Calculated properties

| formula | case | functional | remark | result |
|---|---|---|---|---|
| Nb-substituted BaTiO3 perovskite (2 Nb replacing Ti, 1 Ba vacancy, 8-f.u. cell) | minimum-energy arrangement among those tried, cell and ions relaxed to zero stress, Cm, pseudocubic directions a ≤ b ≤ c, single-domain state, fixed cell, 0 K | PBEsol | the same calculation in r2SCAN+rVV10 missed its lab check; the cell is polar, so this may be a frozen ferroelectric's response | lowest principal static dielectric constant 75.0; middle principal value of the diagonalised static permittivity tensor 78.6; maximum static dielectric eigenvalue ε_max 112 |
| rutile-structured TiO2 with 2 aluminum substituted for titanium and 1 missing oxygen atom per 8 formula units | lowest arrangement found, (101) film at 0% biaxial strain, space group Cm, the ideal rutile cell's axes, single domain at 0 K and fixed strain | LDA | the same calculation in r2SCAN+rVV10 missed its lab check; undoped rutile TiO2 comes out much too soft | lowest principal static dielectric constant 27.8; middle principal value of the diagonalised static permittivity tensor 34.4; maximum static dielectric eigenvalue ε_max 67.4 |
| rutile-structured TiO2 with 1 zinc substituted for titanium and 1 missing oxygen atom per 16 formula units | energetically preferred among the configurations studied, no residual stress, space group No. 8 (Cm), a ≤ b (ideal rutile host axes), monodomain at 0 K with strain held fixed | LDA | the same calculation in r2SCAN+rVV10 missed its lab check; the cell is polar, so this may be a frozen ferroelectric's response; undoped rutile TiO2 comes out much too soft | lowest principal static dielectric constant 99.4; middle principal value of the diagonalised static permittivity tensor 166; maximum static dielectric eigenvalue ε_max 276 |
| Ca-substituted perovskite SrTiO3 (4 Ca on Sr sites per 8 formula units) | one quasi-random cell, (110) film clamped to the lattice of SrRuO3, space group Pm, pseudocubic axes a ≤ b, single domain at 0 K and fixed strain | LDA | the same calculation in r2SCAN+rVV10 missed its lab check; the perovskite cell's tilts and polarity may come from its cation order; a very soft mode makes the permittivity uncertain normal to the film; functionals give different space groups; for one orientation of the dopants; the cell is polar, so this may be a frozen ferroelectric's response; omits the quantum motion that keeps real SrTiO3 non-polar | lowest principal static dielectric constant 45.0; middle principal value of the diagonalised static permittivity tensor 212; maximum static dielectric eigenvalue ε_max 436 |
| anatase TiO2 supercell of 8 formula units with 2 Ti replaced by La and 2 Li added interstitially | most stable of the configurations tested, unstressed P-1 structure, axes as in ideal anatase with a ≤ b, single-domain constant-strain values at 0 K | PBEsol | the same calculation in r2SCAN+rVV10 missed its lab check; the anatase cell is partly reconstructed | lowest principal static dielectric constant 27.4; middle principal value of the diagonalised static permittivity tensor 39.8; maximum static dielectric eigenvalue ε_max 54.4 |
| perovskite-structured LaAlO3 | (001) film at +2% biaxial strain, space group Imma, pseudocubic axes a ≤ b, single domain at 0 K and fixed strain | LDA | not checked against measurements | lowest principal static dielectric constant 23.5; middle principal value of the diagonalised static permittivity tensor 26.6; maximum static dielectric eigenvalue ε_max 34.3 |
| rutile-type TiO2–HfO2 superlattice with (001) interfaces | single-domain C2/m phase at 0 K, repeating sequence of 5 and 1 cation layers, strain clamped at the stress-free state, undistorted rutile axes with a ≤ b | LDA | the same calculation in r2SCAN+rVV10 missed its lab check; the rutile cell can't hold a distortion that may lower it; undoped rutile TiO2 comes out much too soft | lowest principal static dielectric constant 130; middle principal value of the diagonalised static permittivity tensor 336; maximum static dielectric eigenvalue ε_max 496 |
| Ba-substituted perovskite SrTiO3 (3 Ba on Sr sites per 4 formula units) | lowest arrangement found, (110) film at 0% biaxial strain, space group Pm, pseudocubic axes a ≤ b, single domain at 0 K and fixed strain | PBEsol | the same calculation in r2SCAN+rVV10 missed its lab check; for one orientation of the dopants; the cell is polar, so this may be a frozen ferroelectric's response; omits the quantum motion that keeps real SrTiO3 non-polar | lowest principal static dielectric constant 44.2; middle principal value of the diagonalised static permittivity tensor 89.8; maximum static dielectric eigenvalue ε_max 91.8 |
| Ruddlesden-Popper Sr3Ti2O7 | (001) film at +0.5% biaxial strain, space group I4/mmm, the ideal Ruddlesden-Popper cell's axes a ≤ b, single domain at 0 K and fixed strain | LDA | the same calculation in r2SCAN+rVV10 missed its lab check | lowest principal static dielectric constant 25.9; middle principal value of the diagonalised static permittivity tensor 179; maximum static dielectric eigenvalue ε_max 184 |
| La/Al co-substituted Sr3Ti2O7 (Ruddlesden-Popper phase, 1 La replacing Sr and 1 Al replacing Ti in 2 f.u.) | lowest arrangement found, stress-free, space group Pm, the ideal Ruddlesden-Popper cell's axes a ≤ b, single domain at 0 K and fixed strain | LDA | the same calculation in r2SCAN+rVV10 missed its lab check; a very soft mode makes the permittivity uncertain along one axis; functionals disagree on whether it's polar; its symmetry isn't settled | lowest principal static dielectric constant 28.4; middle principal value of the diagonalised static permittivity tensor 62.7; maximum static dielectric eigenvalue ε_max 147 |
| Ruddlesden-Popper-type Sr2TiO4 with barium substituting for 2 of the strontium atoms in 4 formula units | lowest arrangement found, stress-free, space group Pmma, the ideal Ruddlesden-Popper cell's axes a ≤ b, single domain at 0 K and fixed strain | LDA | the same calculation in r2SCAN+rVV10 missed its lab check | lowest principal static dielectric constant 19.8; middle principal value of the diagonalised static permittivity tensor 90.4; maximum static dielectric eigenvalue ε_max 98.1 |
| Al-doped rutile TiO2 with 1 Al replacing Ti and 1 interstitial H per 8 formula units | single-domain (101) thin film coherent with SnO2, at 0 K and constant strain, energetically preferred among sampled configurations, P1 structure, axes of the rutile parent cell | LDA | the same calculation in r2SCAN+rVV10 missed its lab check; for one orientation of the dopants; the cell is polar, so this may be a frozen ferroelectric's response; undoped rutile TiO2 comes out much too soft | lowest principal static dielectric constant 40.7; middle principal value of the diagonalised static permittivity tensor 62.3; maximum static dielectric eigenvalue ε_max 139 |
| rutile TiO2 with 1 Ti replaced by Zr in a supercell of 8 formula units | (001) film at +2% biaxial strain, space group C2, the ideal rutile cell's axes a ≤ b, single domain at 0 K and fixed strain | r²SCAN+rVV10 with PBEsol's Born charges and ε∞ | this method missed its lab check; functionals disagree on how polar it is; the cell is polar, so this may be a frozen ferroelectric's response; undoped rutile TiO2 comes out much too soft | lowest principal static dielectric constant 158; middle principal value of the diagonalised static permittivity tensor 184; maximum static dielectric eigenvalue ε_max 700 |
| Hf-substituted perovskite SrTiO3 (1 Hf on Ti sites per 4 formula units) | pseudomorphic (001) film on SrRuO3, P4 structure, pseudocubic setting a ≤ b, monodomain, 0 K, strain held fixed | r²SCAN+rVV10 with PBEsol's Born charges and ε∞ | this method missed its lab check; functionals give different space groups; for one orientation of the dopants; the cell is polar, so this may be a frozen ferroelectric's response; omits the quantum motion that keeps real SrTiO3 non-polar | lowest principal static dielectric constant 42.9; middle principal value of the diagonalised static permittivity tensor 430; maximum static dielectric eigenvalue ε_max 430 |
| rutile TiO2 with 2 Ti replaced by Hf in a supercell of 8 formula units | one quasi-random cell, stress-free, space group P1, the ideal rutile cell's axes a ≤ b, single domain at 0 K and fixed strain | r²SCAN+rVV10 with PBEsol's Born charges and ε∞ | this method missed its lab check; the cell is polar, so this may be a frozen ferroelectric's response; undoped rutile TiO2 comes out much too soft | lowest principal static dielectric constant 88.7; middle principal value of the diagonalised static permittivity tensor 90.7; maximum static dielectric eigenvalue ε_max 111 |
| rutile-structured TiO2 with 2 lanthanum substituted for titanium and 1 missing oxygen atom per 16 formula units | lowest-energy ordering found, stress-free lattice, symmetry P1, ideal rutile axes chosen so that a ≤ b, single domain, mechanically clamped response at 0 K | PBEsol | the same calculation in r2SCAN+rVV10 missed its lab check; the rutile cell is partly reconstructed; the rutile cell can't hold a distortion that may lower it; undoped rutile TiO2 comes out much too soft | lowest principal static dielectric constant 39.0; middle principal value of the diagonalised static permittivity tensor 79.0; maximum static dielectric eigenvalue ε_max 94.8 |
| rutile TiO2 with 1 La for Ti and 1 V for Ti in 8 formula units | lowest arrangement found, stress-free, space group P1, the ideal rutile cell's axes a ≤ b, single domain at 0 K and fixed strain | LDA | the same calculation in r2SCAN+rVV10 missed its lab check; the rutile cell is partly reconstructed; the cell is polar, so this may be a frozen ferroelectric's response; undoped rutile TiO2 comes out much too soft | lowest principal static dielectric constant 17.6; middle principal value of the diagonalised static permittivity tensor 41.4; maximum static dielectric eigenvalue ε_max 45.8 |
| Sr4Ti3O10 in the Ruddlesden-Popper structure | (001) film clamped to the lattice of SrRuO3, space group Cmc21, the ideal Ruddlesden-Popper cell's axes a ≤ b, single domain at 0 K and fixed strain | PBEsol | the same calculation in r2SCAN+rVV10 missed its lab check; functionals disagree on whether it's polar; the cell is polar, so this may be a frozen ferroelectric's response; its symmetry isn't settled | lowest principal static dielectric constant 38.4; middle principal value of the diagonalised static permittivity tensor 2090; lower bound on the highest principal static permittivity 1800 |
| Sr-substituted SrHfO3 perovskite (1 Sr replacing Hf, 1 O vacancy, 8-f.u. cell) | lowest-energy configuration found, zero stress, space group P1, pseudocubic axes a ≤ b ≤ c, single-domain response at 0 K and constant strain | r²SCAN+rVV10 with PBEsol's Born charges and ε∞ | this method missed its lab check | lowest principal static dielectric constant 24.4; middle principal value of the diagonalised static permittivity tensor 28.7; maximum static dielectric eigenvalue ε_max 29.4 |
| rutile-structured TiO2 with 2 scandium substituted for titanium and 1 missing oxygen atom per 8 formula units | most stable configuration found, pseudomorphic (110) film on MoO2, Cm symmetry, parent rutile axes a ≤ b, monodomain, 0 K, fixed strain | LDA | the same calculation in r2SCAN+rVV10 missed its lab check; for one orientation of the dopants; undoped rutile TiO2 comes out much too soft | lowest principal static dielectric constant 10.7; middle principal value of the diagonalised static permittivity tensor 24.6; maximum static dielectric eigenvalue ε_max 51.4 |
| perovskite-phase CaTiO3 with Y occupying 6 of the Ca sites and Al occupying 6 of the Ti sites in 8 formula units | one quasi-random cell, stress-free, space group Pm, pseudocubic axes a ≤ b ≤ c, single domain at 0 K and fixed strain | LDA | the same calculation in r2SCAN+rVV10 missed its lab check; the perovskite cell's tilts and polarity may come from its cation order; r2SCAN+rVV10 overestimates undoped CaTiO3's permittivity | lowest principal static dielectric constant 18.5; middle principal value of the diagonalised static permittivity tensor 20.8; maximum static dielectric eigenvalue ε_max 23.1 |
| perovskite-phase SrTiO3 with Sc occupying 1 of the Ti sites and F occupying 1 of the O sites in 4 formula units | lowest-energy configuration found, zero stress, space group P1, pseudocubic axes a ≤ b ≤ c, single-domain response at 0 K and constant strain | PBEsol | the same calculation in r2SCAN+rVV10 missed its lab check; a very soft mode makes the permittivity uncertain along one axis; functionals disagree on how polar it is; the cell is polar, so this may be a frozen ferroelectric's response; omits the quantum motion that keeps real SrTiO3 non-polar | lowest principal static dielectric constant 68.2; middle principal value of the diagonalised static permittivity tensor 75.6; maximum static dielectric eigenvalue ε_max 152 |
| rock-salt MgO with 4 Sr for Mg in 16 formula units | one quasi-random cell, stress-free, space group Cm, pseudocubic axes a ≤ b ≤ c, single domain at 0 K and fixed strain | PBEsol | the same calculation in r2SCAN+rVV10 missed its lab check; a very soft mode makes the permittivity uncertain along one axis; the cell is polar, so this may be a frozen ferroelectric's response; its symmetry isn't settled; r2SCAN+rVV10 misses the rise in permittivity seen in real (Be,Mg)O films | lowest principal static dielectric constant 23.5; middle principal value of the diagonalised static permittivity tensor 43.6; maximum static dielectric eigenvalue ε_max 301 |
| Hf-substituted perovskite BaTiO3 (2 Hf on Ti sites per 8 formula units) | one quasi-random cell, stress-free, space group Cm, pseudocubic axes a ≤ b ≤ c, single domain at 0 K and fixed strain | r²SCAN+rVV10 with PBEsol's Born charges and ε∞ | this method missed its lab check; the cell is polar, so this may be a frozen ferroelectric's response | lowest principal static dielectric constant 23.9; middle principal value of the diagonalised static permittivity tensor 43.6; maximum static dielectric eigenvalue ε_max 47.6 |
| perovskite-structured SrTiO3 | (111) film clamped to the lattice of SrNbO3, space group Cc, pseudocubic axes a ≤ b ≤ c, single domain at 0 K and fixed strain | PBEsol | the same calculation in r2SCAN+rVV10 missed its lab check; the cell is polar, so this may be a frozen ferroelectric's response; omits the quantum motion that keeps real SrTiO3 non-polar | lowest principal static dielectric constant 50.5; middle principal value of the diagonalised static permittivity tensor 60.9; maximum static dielectric eigenvalue ε_max 145 |
| anatase TiO2 with 1 In for Ti and 1 interstitial Li in 8 formula units | lowest arrangement found, stress-free, space group Cm, the ideal anatase cell's axes a ≤ b, single domain at 0 K and fixed strain | PBEsol | the same calculation in r2SCAN+rVV10 missed its lab check; a very soft mode makes the permittivity uncertain along one axis; functionals disagree over twofold along one direction; the cell is polar, so this may be a frozen ferroelectric's response | lowest principal static dielectric constant 25.1; middle principal value of the diagonalised static permittivity tensor 60.9; maximum static dielectric eigenvalue ε_max 319 |
| Nb-substituted CaTiO3 perovskite (2 Nb replacing Ti, 1 Ca vacancy, 8-f.u. cell) | lowest-energy configuration found, zero stress, space group P1, pseudocubic axes a ≤ b ≤ c, single-domain response at 0 K and constant strain | PBEsol | the same calculation in r2SCAN+rVV10 missed its lab check; the cell is polar, so this may be a frozen ferroelectric's response; r2SCAN+rVV10 overestimates undoped CaTiO3's permittivity | lowest principal static dielectric constant 73.9; middle principal value of the diagonalised static permittivity tensor 104; maximum static dielectric eigenvalue ε_max 145 |
| perovskite CaTiO3 with 1 Al for Ti and 1 interstitial H in 8 formula units | lowest arrangement found, stress-free, space group P1, pseudocubic axes a ≤ b ≤ c, single domain at 0 K and fixed strain | PBEsol | the same calculation in r2SCAN+rVV10 missed its lab check; the cell is polar, so this may be a frozen ferroelectric's response; r2SCAN+rVV10 overestimates undoped CaTiO3's permittivity | lowest principal static dielectric constant 96.7; middle principal value of the diagonalised static permittivity tensor 189; maximum static dielectric eigenvalue ε_max 226 |
| Sr5Ti4O13 in the Ruddlesden-Popper structure | (001) film at +1% biaxial strain, space group Cmc21, the ideal Ruddlesden-Popper cell's axes a ≤ b, single domain at 0 K and fixed strain | r²SCAN+rVV10 with PBEsol's Born charges and ε∞ | this method missed its lab check; functionals disagree on how polar it is; the cell is polar, so this may be a frozen ferroelectric's response; its symmetry isn't settled | lowest principal static dielectric constant 41.1; middle principal value of the diagonalised static permittivity tensor 169; maximum static dielectric eigenvalue ε_max 298 |
| perovskite SrTiO3 with 1 Al for Ti and 1 Nb for Ti in 8 formula units | lowest arrangement found, stress-free, space group Pm, pseudocubic axes a ≤ b ≤ c, single domain at 0 K and fixed strain | PBEsol | the same calculation in r2SCAN+rVV10 missed its lab check; a very soft mode makes the permittivity uncertain along one axis; functionals disagree over twofold along one direction; the cell is polar, so this may be a frozen ferroelectric's response; omits the quantum motion that keeps real SrTiO3 non-polar | lowest principal static dielectric constant 103; middle principal value of the diagonalised static permittivity tensor 118; maximum static dielectric eigenvalue ε_max 479 |
| (Ba + F)-doped rutile TiO2 (8-f.u. cell, 1 Ti replaced with Ba, 2 O replaced with F) | most stable arrangement identified, unstressed, Imm2 (No. 44), ideal rutile frame with a ≤ b, mechanically clamped monodomain at 0 K | LDA | the same calculation in r2SCAN+rVV10 missed its lab check; the rutile cell is partly reconstructed; undoped rutile TiO2 comes out much too soft | lowest principal static dielectric constant 12.6; middle principal value of the diagonalised static permittivity tensor 26.7; maximum static dielectric eigenvalue ε_max 45.8 |
| perovskite SrTiO3 with 1 Ta for Ti and 1 N for O in 8 formula units | lowest arrangement found, stress-free, space group P1, pseudocubic axes a ≤ b ≤ c, single domain at 0 K and fixed strain | LDA | the same calculation in r2SCAN+rVV10 missed its lab check; a very soft mode makes the permittivity uncertain along one axis; the cell is polar, so this may be a frozen ferroelectric's response; omits the quantum motion that keeps real SrTiO3 non-polar | lowest principal static dielectric constant 187; middle principal value of the diagonalised static permittivity tensor 342; maximum static dielectric eigenvalue ε_max 443 |